{"formula": "Al₂Ga₂Mg₃B₈", "sg": "P3̄m1, trigonal", "xc": "r2SCAN meta-GGA", "compression modulus [GPa]": 138}